DFT results

formula, space group, case, functional, result
VNiGa, P63/mmc, "(11-20) surface, 6.2 Å film", r2SCAN meta-GGA, average DOS within approximately ±0.2 eV of the Fermi level 0.816 states/eV per atom
(1 0 0) LaIrSn3 surface, No. 107, film 7.1 angstroms in thickness, r2SCAN meta-GGA, average DOS within approximately ±0.2 eV of the Fermi level 0.464 states/eV per atom
(11-20) Zr4InSiC2 surface, No. 187, film 8.3 angstroms in thickness, TM, average DOS within approximately ±0.2 eV of the Fermi level 0.683 states/eV per atom
Y3RhGa3Sn2, -, "(10-10) film, about 12 Å thick (on the ordered crystal's own axes)", optB86b-vdW, average DOS within approximately ±0.2 eV of the Fermi level 0.525 states/eV per atom
(0 0 1) YPdGe2 surface, No. 63, film 4.3 angstroms in thickness, DFT (PBEsol), average DOS within approximately ±0.2 eV of the Fermi level 0.887 states/eV per atom
NbPd3Zn2, No. 123, -, HSE06 hybrid DFT, average DOS within approximately ±0.2 eV of the Fermi level 0.302 states/eV per atom
(0 0 1) Ti5Ru6Al surface, No. 71, film 19.3 angstroms in thickness, HSE12s, average DOS within approximately ±0.2 eV of the Fermi level 0.280 states/eV per atom
purple plague (AuAl2), Fm-3m, -, PBEsol+D3, average DOS within approximately ±0.2 eV of the Fermi level 0.291 states/eV per atom; average Fermi velocity 11.46 10⁵ m/s